Simulation summary

When a substitutional S impurity at the C site neighboring C on the Si site in 4H-silicon carbide (space group P6_3mc) (4H polytype, charge 0, on the C site with 4 Si at 1.88 to 1.90 Å and the Si site with 4 C at 1.88 to 1.89 Å, atom: C with 3 C at 1.62 Å, part of the defect) is calculated with HSE06 ΔSCF on r2SCAN geometries (remark: such values missed their lab check), the core-level C 1s binding-energy shift (relative to the mean over C's sites in the perfect crystal) is 1.18 eV.
When a C atom (in C6H14N; bonded to 3 H and C; one of 4 alike) of the adsorbed product of the step SiH3* → SiH2* + H* (earlier: SiH3(NiPr2) dissociates at its bond to NiPr2) on clean (10-10) surface of wurtzite ZnO (coverage 0.75 per nm²) is calculated with r2SCAN ΔSCF on r2SCAN+rVV10 geometries (remark: not checked against measurements; the product may have lower forms), the core-level C 1s binding-energy shift (relative to C bonded to 3 H and C in gaseous SiH3(NiPr2)) is -1.03 eV, the initial-state part of the C 1s shift (relative to C bonded to 3 H and C in gaseous SiH3(NiPr2)) is 0.14 eV and the final-state (screening) part of the C 1s shift (relative to C bonded to 3 H and C in gaseous SiH3(NiPr2)) is -1.17 eV.
We ran PBEsol ΔSCF on r2SCAN+rVV10 geometries on a C atom (bonded to 2 C and 2 Co) of intact adsorbed dicobalt hexacarbonyl tert-butylacetylene on structurally distorted (100)-oriented cubic TaN with a bare surface (coverage 0.65 per nm²) (remark: not checked against measurements; the thin slab distorts; the surface is metastable, as it has a lower form; a lower magnetic state wasn't used; partly dissociated, with a bond stretched by over 18%; the slab is probably too thin, so it may be 0.4 eV off) and found that its core-level C 1s binding-energy shift (relative to C bonded to 2 C and 2 Co in gaseous CCTBA, after adding the adsorbate-free surface's work function) is -3.23 eV.
We ran PBEsol ΔSCF on r2SCAN+rVV10 geometries on a C atom (in a molecule with no bond to the surface; bonded to 3 H and C; one of 3 alike) of intact adsorbed NEt3 on bare Cu(111) (coverage 1.14 per nm²) (remark: not checked against measurements; the hole is probably overscreened in this small cell; a charge-transfer final state, so the main line may lie higher) and found that its core-level C 1s binding-energy shift (relative to C bonded to 3 H and C in gaseous NEt3, after adding the adsorbate-free surface's work function) is -0.60 eV.
When a C atom (bonded to 3 F and C; one of 2 alike) of intact adsorbed hexafluoroacetylacetone (enol) on bare Ta(110) surface (coverage 0.81 per nm²) is calculated with RPBE ΔSCF on r2SCAN+rVV10 geometries (remark: not checked against measurements), the core-level C 1s binding-energy shift (relative to C bonded to 3 F and C in gaseous Hhfac, a mean over 2 such atoms, after adding the adsorbate-free surface's work function) is -2.47 eV.
When S on C's site next to a vacancy of C in C (space group Fd-3m) (charge -2, atom: C with 3 C at 1.51 to 1.52 Å and 1 S at 2.00 Å, 2.0 Å from the defect) is calculated with r2SCAN ΔSCF (remark: such values missed their lab check; one k-point can split like atoms by about 0.3 eV), the core-level C 1s binding-energy shift (relative to the perfect crystal) is -3.42 eV, the initial-state part of the C 1s shift (relative to the perfect crystal) is -2.90 eV and the final-state (screening) part of the C 1s shift (relative to the perfect crystal) is -0.52 eV.
When a C atom (in C5H8InO3; bonded to O and 2 C; one of 2 alike) of the adsorbed product of the step O-In(acac)2* + H2O → O-In(OH)(acac)* + Hacac (earlier: In(acac)3 binds at O-H and loses acac as Hacac) on amorphous InGaZnO4 with a surface OH density of 6.9 nm⁻² (coverage 0.86 per nm²) is calculated with PBEsol ΔSCF on r2SCAN+rVV10 geometries (remark: not checked against measurements; one small patch, and a learned potential made the glass; the surface is metastable, as it has a lower form; the product may have lower forms), the core-level C 1s binding-energy shift (relative to C bonded to O and 2 C in gaseous In(acac)3) is -0.71 eV.
We ran r2SCAN ΔSCF on r2SCAN+rVV10 geometries on a C atom (bonded to 3 H and O) of intact adsorbed MeOH on amorphous Ta2O5 with a surface OH density of 4.7 nm⁻² (coverage 0.79 per nm²) (remark: not checked against measurements; one small patch, and a learned potential made the glass; the surface is metastable, as it has a lower form) and found that its core-level C 1s binding-energy shift (relative to C bonded to 3 H and O in gaseous MeOH) is -0.89 eV, its initial-state part of the C 1s shift (relative to C bonded to 3 H and O in gaseous MeOH) is 0.56 eV and its final-state (screening) part of the C 1s shift (relative to C bonded to 3 H and O in gaseous MeOH) is -1.45 eV.
We ran r2SCAN ΔSCF on r2SCAN+rVV10 geometries on a C atom (in a molecule with no bond to the surface; bonded to H, 2 C and Ru; one of 8 alike) of intact adsorbed Ru(EtCp)2 on β-Si3N4(0001) termination carrying 6.0 NH2 + 6.0 NH per nm² (coverage 0.67 per nm²) (remark: not checked against measurements) and found that its core-level C 1s binding-energy shift (relative to C bonded to H, 2 C and Ru in gaseous Ru(EtCp)2, a mean over 8 such atoms) is -0.80 eV, its initial-state part of the C 1s shift (relative to C bonded to H, 2 C and Ru in gaseous Ru(EtCp)2, a mean over 8 such atoms) is -0.10 eV and its final-state (screening) part of the C 1s shift (relative to C bonded to H, 2 C and Ru in gaseous Ru(EtCp)2, a mean over 8 such atoms) is -0.70 eV.
We ran PBEsol ΔSCF on r2SCAN+rVV10 geometries on a C atom (in C8H20N2Si; bonded to 2 H, N and C; C-N 1.47 Å, C-C 1.52 Å; one of 2 alike) of reacted SiH2(NEt2)2 (split into C8H20N2Si (on O and Ru) and 2 × H (on Ru)) on O(2×2)/Ru(0001) surface with hcp-site O at 1/4 ML coverage (coverage 0.57 per nm²) (remark: not checked against measurements; other products may be lower) and found that its core-level C 1s binding-energy shift (relative to C bonded to 2 H, N and C in gaseous SiH2(NEt2)2, after adding the adsorbate-free surface's work function) is -0.50 eV.
When a C atom (in C5H5MgO3; bonded to H and 2 C; C-C 1.36 to 1.50 Å) of the adsorbed product of the step O-Mg(C5H5)* + O3 → O-Mg(C5H5O3)* (earlier: MgCp2 binds at O-H and loses Cp as CpH) on MgO with a hydroxylated (111) face carrying bridging OH at an areal density of 13.1 nm⁻² (coverage 1.09 per nm²) is calculated with r2SCAN ΔSCF on r2SCAN+rVV10 geometries (remark: not checked against measurements; the product may have lower forms), the core-level C 1s binding-energy shift (relative to C bonded to H, 2 C and Mg in gaseous MgCp2) is -3.08 eV, the initial-state part of the C 1s shift (relative to C bonded to H, 2 C and Mg in gaseous MgCp2) is -2.10 eV and the final-state (screening) part of the C 1s shift (relative to C bonded to H, 2 C and Mg in gaseous MgCp2) is -0.98 eV.
We ran r2SCAN ΔSCF on r2SCAN+rVV10 geometries on a C atom (in C6H18N3Zr; bonded to 3 H and N; one of 6 alike) of reacted Zr(NMe2)4 (split into C6H18N3Zr (on Hf and O) and C2H7N (with H from the slab, with no bond to the surface)) on hydroxylated monoclinic HfO2(-111), with 2.3 terminal OH and 2.3 bridging OH per nm² (coverage 0.76 per nm²) (remark: not checked against measurements; other products may be lower) and found that its core-level C 1s binding-energy shift (relative to C bonded to 3 H and N in gaseous Zr(NMe2)4, a mean over 8 such atoms) is -0.17 eV, its initial-state part of the C 1s shift (relative to C bonded to 3 H and N in gaseous Zr(NMe2)4, a mean over 8 such atoms) is 0.67 eV and its final-state (screening) part of the C 1s shift (relative to C bonded to 3 H and N in gaseous Zr(NMe2)4, a mean over 8 such atoms) is -0.84 eV.
When a C atom (bonded to 2 H and 2 C) of gaseous 1-methylcyclopentadiene (MeCpH) (isolated molecule) is calculated with CCSD(T) with a fixed core hole on r2SCAN+rVV10 geometries, the core-level C 1s binding-energy shift (relative to C bonded to 4 H in gaseous CH4) is -0.14 eV.
We ran r2SCAN ΔSCF on r2SCAN+rVV10 geometries on a C atom (bonded to 2 O and C) of intact adsorbed acetic acid on bare Pd(111) surface (coverage 0.95 per nm²) (remark: not checked against measurements) and found that its core-level C 1s binding-energy shift (relative to C bonded to 2 O and C in gaseous AcOH, after adding the adsorbate-free surface's work function) is -2.22 eV, its initial-state part of the C 1s shift (relative to C bonded to 2 O and C in gaseous AcOH, after adding the adsorbate-free surface's work function) is 1.42 eV and its final-state (screening) part of the C 1s shift (relative to C bonded to 2 O and C in gaseous AcOH, after adding the adsorbate-free surface's work function) is -3.64 eV.
When a C atom (bonded to H and 3 F) of intact adsorbed CHF3 on ZrO2(-111) (monoclinic, hydroxylated, bridging OH at 4.5 nm⁻²) (coverage 0.75 per nm²) is calculated with HSE06 ΔSCF on r2SCAN+rVV10 geometries (remark: not checked against measurements; less sure, as electrons probably drifted into a level that the hole pulls down), the core-level C 1s binding-energy shift (relative to C bonded to H and 3 F in gaseous CHF3) is -1.43 eV.
We ran r2SCAN ΔSCF on r2SCAN+rVV10 geometries on a C atom (bonded to 2 C and O, and to O of the surface) of intact adsorbed acetylacetone (enol) on bare amorphous Al2O3 substrate (coverage 0.90 per nm²) (remark: not checked against measurements; one small patch, and a learned potential made the glass; at best metastable, as a reacted form is lower) and found that its core-level C 1s binding-energy shift (relative to C bonded to O and 2 C in gaseous Hacac, 1.25, 1.43 and 1.50 Å from its heavy neighbours) is 1.33 eV, its initial-state part of the C 1s shift (relative to C bonded to O and 2 C in gaseous Hacac, 1.25, 1.43 and 1.50 Å from its heavy neighbours) is 2.13 eV and its final-state (screening) part of the C 1s shift (relative to C bonded to O and 2 C in gaseous Hacac, 1.25, 1.43 and 1.50 Å from its heavy neighbours) is -0.80 eV.
We ran PBEsol ΔSCF on r2SCAN+rVV10 geometries on a C atom (bonded to H and 2 C; C-C 1.38 to 1.39 Å; one of 2 alike) of intact adsorbed pyridine on clean GaN(10-10) slab (coverage 1.01 per nm²) (remark: not checked against measurements; less sure, as electrons probably drifted into a level that the hole pulls down) and found that its core-level C 1s binding-energy shift (relative to C bonded to H and 2 C in gaseous pyridine, the lower in binding energy of 2 such) is 0.25 eV.
We ran PBEsol ΔSCF on r2SCAN+rVV10 geometries on a C atom (in C9H24N3Zr; bonded to 2 H, N, C and Zr) of reacted Zr(NEtMe)4 (split into C9H24N3Zr (on Mo and O) and C3H8N (on Mo)) on Mo(110) with one threefold-site O atom per two top-layer Mo atoms (2×1 periodicity) (coverage 0.55 per nm²) (remark: not checked against measurements; other products may be lower) and found that its core-level C 1s binding-energy shift (relative to C bonded to 2 H, N and C in gaseous Zr(NEtMe)4, after adding the adsorbate-free surface's work function) is 0.29 eV.
When a C atom (bonded to 3 H and C; one of 4 alike) of intact adsorbed Si(OEt)4 on dried a-SiO2 with strained, exposed Si atoms and 1.4 free OH groups per nm² (coverage 0.69 per nm²) is calculated with PBEsol ΔSCF on r2SCAN+rVV10 geometries (remark: not checked against measurements; one small patch, and a learned potential made the glass; the surface is metastable, as it has a lower form; at best metastable, as a reacted form is lower), the core-level C 1s binding-energy shift (relative to C bonded to 3 H and C in gaseous Si(OEt)4) is 0.50 eV.
We ran PBEsol ΔSCF on r2SCAN+rVV10 geometries on a C atom (bonded to 3 H and N; C-N 1.47 Å; one of 5 alike) of intact adsorbed Al(NMe2)3 on bare Ir(111) surface (coverage 0.98 per nm²) (remark: not checked against measurements) and found that its core-level C 1s binding-energy shift (relative to C bonded to 3 H and N in gaseous Al(NMe2)3, after adding the adsorbate-free surface's work function) is -0.48 eV.
When a C atom (in C5H2F6O2; bonded to O and 2 C, and to Si of the surface) of reacted hexafluoroacetylacetone (enol) (inserted into a surface Si-Si bond) on (2×1)-reconstructed Si(100) surface with each dimer atom capped by one F (coverage 0.85 per nm²) is calculated with r2SCAN ΔSCF on r2SCAN+rVV10 geometries (remark: not checked against measurements; other products may be lower), the core-level C 1s binding-energy shift (relative to C bonded to O and 2 C in gaseous Hhfac, 1.31, 1.36 and 1.52 Å from its heavy neighbours) is -1.52 eV, the initial-state part of the C 1s shift (relative to C bonded to O and 2 C in gaseous Hhfac, 1.31, 1.36 and 1.52 Å from its heavy neighbours) is 0.37 eV and the final-state (screening) part of the C 1s shift (relative to C bonded to O and 2 C in gaseous Hhfac, 1.31, 1.36 and 1.52 Å from its heavy neighbours) is -1.89 eV.
We ran r2SCAN ΔSCF on r2SCAN+rVV10 geometries on a C atom (bonded to 2 H, O and C) of intact adsorbed EtOH on F-covered anatase TiO2(101) surface with 5.2 nm⁻² terminal and 5.2 nm⁻² bridging F (coverage 0.86 per nm²) (remark: not checked against measurements) and found that its core-level C 1s binding-energy shift (relative to C bonded to 2 H, O and C in gaseous EtOH) is 0.52 eV, its initial-state part of the C 1s shift (relative to C bonded to 2 H, O and C in gaseous EtOH) is 1.93 eV and its final-state (screening) part of the C 1s shift (relative to C bonded to 2 H, O and C in gaseous EtOH) is -1.41 eV.
We ran PBEsol ΔSCF on r2SCAN+rVV10 geometries on a C atom (in C4H9O; bonded to 3 H and C; one of 3 alike) of reacted tBuOH (split into C4H9O (on Si) and H (on Ge)) on Si0.5Ge0.5(100)-(2×1) slab whose dimer atoms each carry one H (coverage 0.82 per nm²) (remark: not checked against measurements; one random arrangement of the alloy; other products may be lower) and found that its core-level C 1s binding-energy shift (relative to C bonded to 3 H and C in gaseous tBuOH) is -1.04 eV.
When a C atom (in C4H10Al; bonded to 3 H and C; one of 2 alike) of the adsorbed product of the step AlEt3 → AlEt2* + Et* on clean TiN(100) slab (coverage 0.86 per nm²) is calculated with RPBE ΔSCF on r2SCAN+rVV10 geometries (remark: not checked against measurements; the product may have lower forms; the hole is probably overscreened in this small cell), the core-level C 1s binding-energy shift (relative to C bonded to 3 H and C in gaseous AlEt3, after adding the adsorbate-free surface's work function) is -2.26 eV.
We ran PBEsol ΔSCF on r2SCAN geometries on a substitutional C impurity at the N site neighboring B on the N site in h-boron nitride (at the measured lattice, charge +3, atom: C with 4 B at 1.54 to 1.59 Å, part of the defect) (remark: such values missed their lab check) and found that its core-level C 1s binding-energy shift (relative to C on N's site at charge -1) is 5.89 eV.
We ran r2SCAN ΔSCF on r2SCAN+rVV10 geometries on a C atom (in CH3Al; bonded to 3 H and Al) of the adsorbed product of the step AlMe2* → AlMe* + Me* (earlier: AlMe3 monomer dissociates at its bond to Me) on bare Ge(100) in the p(2×2) buckled-dimer reconstruction (coverage 0.78 per nm²) (remark: not checked against measurements; the product may have lower forms) and found that its core-level C 1s binding-energy shift (relative to C bonded to 3 H and Al in gaseous AlMe3) is -1.22 eV, its initial-state part of the C 1s shift (relative to C bonded to 3 H and Al in gaseous AlMe3) is 0.94 eV and its final-state (screening) part of the C 1s shift (relative to C bonded to 3 H and Al in gaseous AlMe3) is -2.16 eV.
We ran PBEsol ΔSCF on r2SCAN+rVV10 geometries on a C atom (in C2H3O2; bonded to 2 O and C) of reacted acetic acid (split into C2H3O2 (on Y) and H (on O)) on hydroxylated (111) surface of bixbyite-type Y2O3 with a bridging OH coverage of 3.1 nm⁻² (coverage 0.52 per nm²) (remark: not checked against measurements; other products may be lower; less sure, as electrons probably drifted into a level that the hole pulls down) and found that its core-level C 1s binding-energy shift (relative to C bonded to 2 O and C in gaseous AcOH) is -2.57 eV.
We ran PBEsol ΔSCF on r2SCAN+rVV10 geometries on a C atom (in C12H29N3Ta; bonded to N and 3 C) of the adsorbed product of the step O-H* + Ta(NtBu)(NEt2)3 → O-Ta(NtBu)(NEt2)2* + HNEt2 on hydroxylated (0001) surface of hexagonal La2O3 with 10.0 OH groups per nm² (coverage 0.83 per nm²) (remark: not checked against measurements; one of several forms of this termination; the surface is metastable, as it has a lower form; the product may have lower forms; a little less sure, as it converged slowly) and found that its core-level C 1s binding-energy shift (relative to C bonded to N and 3 C in gaseous Ta(NtBu)(NEt2)3) is -1.45 eV.
We ran PBEsol ΔSCF on r2SCAN+rVV10 geometries on a C atom (in C9H15Pt; bonded to 3 H and Pt; 5.8 Å above the adsorbate-free surface's top heavy atom; one of 2 alike) of the adsorbed product of the step Pt(MeCp)Me3 → C9H15Pt* + H* (Pt(MeCp)Me3 dissociates at a C-H bond of the ring's methyl) on bare Pt(111) surface (coverage 0.94 per nm²) (remark: not checked against measurements; the program warned about the relaxation's electronic state; the product may have lower forms; a charge-transfer final state, so the main line may lie higher) and found that its core-level C 1s binding-energy shift (relative to C bonded to 3 H and Pt in gaseous Pt(MeCp)Me3, after adding the adsorbate-free surface's work function) is 0.38 eV.
When a C atom (bonded to 3 H and N; one of 2 alike) of gaseous dimethylamine (HNMe2) (isolated molecule) is calculated with CCSD(T) with a fixed core hole on r2SCAN+rVV10 geometries, the core-level C 1s binding-energy shift (relative to C bonded to 4 H in gaseous CH4) is 0.57 eV.
When a C atom (in C2H6Ga; bonded to 3 H and Ga; C-Ga 1.95 Å) of the adsorbed product of the step O-H* + GaMe3 → O-GaMe2* + CH4 on hydroxylated (111) surface of bixbyite-type In2O3 with a bridging OH coverage of 3.4 nm⁻² (coverage 0.56 per nm²) is calculated with HSE06 ΔSCF on r2SCAN+rVV10 geometries (remark: not checked against measurements; the product may have lower forms), the core-level C 1s binding-energy shift (relative to C bonded to 3 H and Ga in gaseous GaMe3) is -1.87 eV.
We ran r2SCAN ΔSCF on r2SCAN+rVV10 geometries on a C atom (bonded to 3 H and Al, and to Ga of the surface) of intact adsorbed AlMe3 on bare GaAs(110) (coverage 0.74 per nm²) (remark: not checked against measurements) and found that its core-level C 1s binding-energy shift (relative to C bonded to 3 H and Al in gaseous AlMe3) is -0.50 eV, its initial-state part of the C 1s shift (relative to C bonded to 3 H and Al in gaseous AlMe3) is 1.84 eV and its final-state (screening) part of the C 1s shift (relative to C bonded to 3 H and Al in gaseous AlMe3) is -2.34 eV.